Computed values

- polar orthorhombic (Pca21) HfO2 with N on 3.12% of the anion sites and compensating vacancies on 1.56% of the O sites, (111) film at +2% biaxial strain, Hf32O61N2 cell, uniform polarization reversal through the tetragonal structure: HSE06 on r2SCAN+rVV10 geometries (remark: not checked against measurements; the tetragonal structure is distorted) switching barrier 47.5 meV per formula unit
- rutile GeO2 (P42/mnm), Os on Ge's site, net spin 2 μB at charge 0 and 1 μB at charge -1: r²SCAN (remark: one charge would lose its carrier to a band; such barriers missed their lab check, and real ones can be far lower) classical capture barrier from the configuration-coordinate curves (electron capture at charge 0) 0.47 eV, Marcus capture barrier (electron capture at charge 0) 0.46 eV, classical capture barrier from the configuration-coordinate curves (hole capture at charge -1) 1.85 eV, Marcus capture barrier (hole capture at charge -1) 2.16 eV
- O diffusion along the Rh(111)/β-Si3N4(0001) coincidence interface, 25:3 lattice match, 30° rotation, strains of 2% and 2% in Si3N4: PBEsol (remark: the same calculation in r2SCAN missed its lab check; an idealized interface; metastable, as the host can rebuild around the defect) segregation energy from its most stable site in bulk Rh (negative if bound) -2.51 eV
- product complex of the gas-phase ligand exchange Hf(N(CH3)2)3Cp + Si2H6 → HfH(N(CH3)2)2Cp + CH3N(CH3)SiH2SiH3, singlet spin state: PBE0-D3(BJ)//ωB97X-D3(BJ) (remark: not checked against measurements) enthalpy at 298 K relative to the separated reactants 3.6 kJ/mol
- 2D SiS (monolayer, SnS prototype), zero polar displacement, clamped to the polar-phase cell: LDA (remark: not checked against measurements; the gap closes away from the polar form, so it's sensitive to the k-mesh; the gap closes, so it's sensitive to the k-mesh) energy relative to the polar form 855.65 meV per 4-atom cell
- reaction Si2H6* + Br* → SiH3SiH2* + HBr* on Si-terminated TaSi2(10-12) precovered with 7.9 Br per nm², surface cell area 1.53 nm²: harmonic transition-state theory on RPBE//rev-vdW-DF2 (remark: the surface itself rearranges; it may split as it lands; the layer rearranges into a higher form than its reference, and a lower one may exist; an adsorbed state may be short-lived; the layer has a lower arrangement that the search missed; the barrier may be too high, as the path starts above the reactants' lowest state; may include a further rebuilding of the surface) log10 of the forward rate constant in s⁻¹ (200 °C, per site at unit coverages) -13.2, log10 of the forward rate constant in s⁻¹ (300 °C, per site at unit coverages) -9.1, log10 of the forward rate constant in s⁻¹ (400 °C, per site at unit coverages) -6.1
- reactant complex of the gas-phase protolysis MoCp2Cl2 + HI → MoCp2ClI + HCl, singlet spin state: r2SCAN-D4//ωB97X-D3(BJ) (remark: not checked against measurements) enthalpy at 298 K relative to the separated reactants -37.2 kJ/mol
- bixbyite In2O3 (Ia-3), Na on In's site, on the In site with 6 O neighbours at a mean 2.18 Å, net spin 1 μB at charge -1 and 0 μB at charge -2: HISS (remark: one charge is never the lowest (negative U); this method missed its lab check) transition level above valence band (-1/-2) 1.66 eV, transition level below conduction band (-1/-2) 1.88 eV
- Ge (#227), periodically ordered alloy containing 1 Sb_Ge per 16 Ge lattice sites, electrically neutral R3m cell of Ge15Sb, tensile test along [111], fully relaxed apart from the imposed strain: HSE06 on r2SCAN geometries (remark: on a coarse k-mesh that may miss the band edges) band gap (from the highest filled to the lowest empty level, so zero if the guest adds carriers, at r2SCAN's highest stress) 0.00 eV
- the reactant complex of the gas-phase reaction HfCp2Cl2 + cyclo[OSiH2OSiH2] → Hf(OSiH2OSiH2(cyclo[CHCHCHCHCH]))CpCl2, singlet; second reactant: a molecular model of a siloxane ring of two Si; surface modeled: silica: ωB97X-D3(BJ) Hf-C distance (bond that the reaction breaks) 2.49 Å, Hf-C Mayer bond order (bond that the reaction breaks) 1.89, Si-O distance (bond that the reaction breaks) 1.72 Å, Si-O Mayer bond order (bond that the reaction breaks) 0.82, Hf-O distance (bond that the reaction forms) 2.18 Å, Hf-O Mayer bond order (bond that the reaction forms) 0.39
- surface reaction Al(CH3)3Cl(ads) + WO2Cl(ads) → Al(CH3)2Cl(ads) + WO2(CH3)Cl(ads) on W(110): r2SCAN+rVV10//rev-vdW-DF2 (remark: the same calculation in rev-vdW-DF2 missed its lab check; a bond is so stretched that an adsorbate may be little more than its pieces; only an estimate, as no saddle converged) activation barrier from the separately adsorbed reactants 0.96 eV
- a-InGaZnO (In:Ga:Zn = 2:1:1), O atom (bonded to 1 In, 1 Ga and 2 Zn; to 1 In, 1 Ga and 1 Zn without the defect; 2.68 Å from the defect) at an O vacancy (charge 0; the missing O was bonded to 1 In and 2 Ga; nearest metals Ga at 1.1 Å, Ga at 1.7 Å, In at 2.6 Å, In at 3.0 Å and Zn at 3.3 Å): r²SCAN (remark: such values missed their lab check; a learned potential made the glass) quadrupole coupling C_Q of ¹⁷O 2.93 MHz, field-gradient asymmetry η 0.43
- the reaction Si3H8* → SiH3SiH2* + SiH3* on Si-terminated MnP-type RhSi(011) (axes b < a < c) precovered with 4.4 CH2CHCH2 per nm², 1.58 nm² cell: harmonic transition-state theory on optB88-vdW//rev-vdW-DF2 (remark: the same calculation in rev-vdW-DF2 missed its lab check on clean surfaces' barriers; the layer rearranges into a higher form than its reference, and a lower one may exist; no saddle, and the path may rise further) log10 of the backward rate constant in s⁻¹ (300 °C, per site at unit coverages) -13.8
- bare CoSi2(111), ending in a Si-Co-Si trilayer, ordered monolayer of the amine C4H11N (R-NH2 → RNH2*, R = butyl), surface density 5.47 molecules per nm², 2 in each cell: rev-vdW-DF2 (remark: this kind of calculation missed its lab check; such tilts were far too large; not every molecule is bonded to the surface) mean tilt of the tails from the surface normal 13.5 degrees
- reaction Ir(EtCp)(CO)2* → Ir(CO)2* + (EtCp)* on Ir(111) precovered with 1.9 (EtCp) per nm², surface cell area 1.61 nm²: r2SCAN+rVV10//rev-vdW-DF2 (remark: the same calculation in rev-vdW-DF2 missed its lab check on clean surfaces' barriers; the barrier may be too high, as the path starts above the reactants' lowest state) energy of the transition state relative to the gas-phase reactant -2.76 eV, energy of the transition state less that on the clean surface, both relative to the gas 1.04 eV
- zinc-blende GaP, Ru_Ga, charge -1, spin 1, about C3v symmetry, nucleus: P with 4 Ga at 2.35 to 2.37 Å, 5.95 Å from the atom with the most spin, mean of 6 alike: DD-PBE0 on HSE06 geometries (remark: the ground state is unsure; the isotropic part lacks core polarization) isotropic ³¹P hyperfine coupling a 39.0 MHz, axial ³¹P hyperfine coupling b (A∥ = a + 2b) 3.70 MHz
- C dangling bond (backed by three C, a C on a Si site of the top layer) with added SH near the interface of SiO2 on the polar faces of 4H-SiC (model 4), 1.1 Å deep in 4H-SiC, interface 1, Si-face (0001) 4H-SiC/SiO2: HSE06 (remark: one site in one model; one charge is only metastable; a lower structure may be missing; its depth differs with its charge; this method missed its lab check) transition level above valence band of 4H-SiC (+1/0) -0.12 eV
- TaAl3 (#139), D0₂₂, equal biaxial tensile strain within the (001) plane, zero stress along the plane normal: r²SCAN strain energy (at 12% biaxial strain) 342.7 meV/atom, strain energy (at 14% biaxial strain) 437.2 meV/atom, strain energy (at 15% biaxial strain) 484.3 meV/atom, strain energy (at 16% biaxial strain) 529.8 meV/atom
- CaMgSi2O6 (amorphous), one H2O molecule, at one cell's bottleneck, in a ring of 3 Ca, 1 Mg, 2 Si and 6 O atoms, centred 1.14 Å from the nearest atom of the undisturbed glass, closest contact H to O 1.37 Å: PBE0-D3(BJ) on r2SCAN+rVV10 geometries (remark: not checked against measurements; a learned potential made the glass; bonds of the glass change; for the intact gas, which may also react with the glass; a lower path may be missing) barrier to permeation (highest point of the easiest path through the glass, relative to the free gas) 1.41 eV, barrier to diffusion (highest point of the easiest path through the glass, relative to the lowest site) 2.35 eV
- 4H-SiC, Cl_C–P_Si center, 4H polytype, charge +2, Cs symmetry, local vibrational mode: the highest of 3, mostly of atoms other than the defect's P, in a phonon gap: r²SCAN (remark: its lab check passed, but had no case like this) harmonic wavenumber 702 cm-1, harmonic wavenumber (¹³C in place of ¹²C at a C 1.80 Å from the defect's P) 683 cm-1
- amorphous indium-zinc oxide (5:1 In:Zn), O atom (bonded to 3 In; 2.96 Å from the defect) at interstitial H (charge -1; as H on metal; nearest metals In at 1.8 Å, In at 2.1 Å, In at 2.8 Å, In at 3.1 Å and In at 3.2 Å): r²SCAN (remark: not checked against measurements; a learned potential made the glass; usually not the lowest form at this charge; without the cell's charged background, about 0.2 eV higher per unit of positive charge; with the core hole its sign may differ) initial-state O 1s binding-energy shift (relative to its element's mean in the defect-free film) -0.56 eV, initial-state O 1s binding-energy shift (relative to the same atom without the defect) -0.04 eV
- Zn4SeS3 (#215), Hf_Zn, atomically ordered alloy: HSE06 (remark: spin-orbit coupling matters here, and is left out; less sure for a partly filled d or f shell; the host's gap may be too narrow) transition level above valence band (+2/+1) 2.01 eV, transition level below conduction band (+2/+1) 1.02 eV, transition level above valence band (+1/0) 2.66 eV, transition level below conduction band (+1/0) 0.37 eV
- rutile SnO2 (P42/mnm), Os on Sn's site, net spin 3 μB at charge +1 and 2 μB at charge 0: r2SCAN + one-dimensional multiphonon theory with HSE06 coupling (remark: such values missed their lab check badly, and real capture can be far faster) direct multiphonon capture cross-section at 300 K (electron capture at charge +1) 2.6e-15 cm²
- a shorted capacitor of polar (Pca21) ZrO2 (001) between RhAl(110) electrodes, 8 cation planes thick, CsCl-type RhAl strained to fit the film, abrupt single-domain model, polarization counted from cubic fluorite, polarized from bottom to top, with one O moved from the film's outermost layer into the electrode at the bottom interface, one per 80 Å², neutral cell: PBEsol on r2SCAN+rVV10 geometries (remark: the same calculation in r2SCAN+rVV10 missed its lab check; the moved atom left the layer that it was put in) energy to move that O into the electrode 1.34 eV
- atomic F on the Ni-terminated δ-Ni2Si(100) surface, axes b < a < c, the most weakly bound atom of an adsorbed layer of 9.6 F atoms/nm² (5 per cell), with the others left on the surface, most stable site: rev-vdW-DF2 (remark: the layer reconstructs the surface, and other reconstructions may be lower; metastable, as a structure with another adatom moved lies lower) vibrational frequency of F in the fixed host (lowest of three modes) 109 cm⁻¹, vibrational frequency of F in the fixed host (middle of three modes) 278 cm⁻¹, vibrational frequency of F in the fixed host (highest of three modes) 511 cm⁻¹
- a-InGaZnO (In:Ga:Zn = 1:3:2), O atom (bonded to 1 In, 1 Ga and 1 Zn; 3.42 Å from the defect) at interstitial H (charge +1; as a hydroxyl; nearest metals Ga at 2.4 Å, In at 2.6 Å, Ga at 2.7 Å, Zn at 2.9 Å and Ga at 3.2 Å): HSE06 on r2SCAN geometries (remark: such values missed their lab check; a learned potential made the glass) quadrupole coupling C_Q of ¹⁷O 5.64 MHz
- monoclinic ZrO2(-111), starting from the bare surface, with 2 F put in place of O at 10.5 per nm², recoil ejection of ZrF from the surface, outward-normal kick to the whole ZrF group incl. shared ligands, 3 Zr-O, 4 Zr-F and 1 F-Zr bonds to the surface, Zr 4.33 Å below the highest atom, 1.33 nm² cell, 0 K: r2SCAN molecular dynamics (remark: not checked against measurements) outward kinetic energy left to the ZrF2O once it has escaped (estimated after a recoil of 21.13 eV) 2.75 eV, outward kinetic energy left to the ZrF2O once it has escaped (estimated after a recoil of 23.82 eV) 5.86 eV, outward kinetic energy left to the ZrF2O once it has escaped (estimated after a recoil of 30.27 eV) 12.09 eV
- amorphous In-Zn oxide (In:Zn = 1:5), O atom (bonded to 1 In and 3 Zn; 2.97 Å from the defect) at an O vacancy holding two H (charge +2; as one H on metal and a hydroxyl; the missing O was bonded to 4 Zn; nearest metals Zn at 1.9 Å, Zn at 2.0 Å, Zn at 2.2 Å, Zn at 2.4 Å and Zn at 2.7 Å): r²SCAN (remark: such values missed their lab check; a learned potential made the glass; the sign means little, as η is near 1) quadrupole coupling C_Q of ¹⁷O 2.29 MHz, field-gradient asymmetry η 0.97
- dissociation of adsorbed CH3CH(CH3)OH into adsorbed CH3CH(CH2)OH and H on C6H6-precovered Mo(110) (1.7 C6H6 per nm²), surface cell area 1.75 nm²: RPBE//rev-vdW-DF2 (remark: the clean surface's cell may differ in width) energy of the transition state less that on the clean surface, both relative to the gas 0.60 eV
- intermediate of Si-Ge bond oxidation by H2O2 in water, computed on the Si(GeH3)(OH)2-GeH3 cluster model of SiGe, 4 further explicit waters, etchant at 1 mol/L, multistep oxidation; at this point: adduct: ωB97M-V/SMD//B3LYP-D4 Si-Ge Wiberg bond order (bond to the leaving group) 0.86, intrinsic atomic orbital charge on the central Si 1.16 e, intrinsic atomic orbital charge on the leaving Ge 0.14 e
- amorphous HfO2/amorphous In3GaZn2O8 heterostructure, O vacancy with added 2 H (charge +2; 0.4 Å into the amorphous In3GaZn2O8 from the interface; nearest its centre are H at 1.3 Å, O at 1.8 Å and Ga at 1.9 Å) in a stack: PBEsol on HSE06 geometries (remark: atoms' shifts narrowly missed their lab check; one small model of the interface) initial-state O 1s binding-energy shift caused by the defect (one atom 3.7 Å from the defect's centre) 0.39 eV, initial-state O 1s binding-energy shift caused by the defect (one atom 3.9 Å from the defect's centre, the lower in value of 2 sorts there) 0.39 eV, initial-state O 1s binding-energy shift caused by the defect (one atom 3.9 Å from the defect's centre, the higher in value of 2 sorts there) 0.45 eV, initial-state Hf 4f binding-energy shift caused by the defect (one atom 3.9 Å from the defect's centre) 0.58 eV, initial-state Zn 2p binding-energy shift caused by the defect (one atom 4.6 Å from the defect's centre) 0.59 eV, initial-state Hf 4f binding-energy shift caused by the defect (one atom 4.7 Å from the defect's centre) 0.36 eV
- additional Br atom in a-WSi2, avg. over cells, site of lowest energy: r²SCAN (remark: a most stable site has a host atom moved to another place, and a lower one may have been missed; a learned potential made the glass) distance from Br to the nearest host atom 2.51 Å, coordination number of Br 3.7